Calculated properties

ThNI (space group P4/nmm, No. 129) | r2SCAN+rVV10 | exfoliation energy per unit area 17.2 meV Å⁻²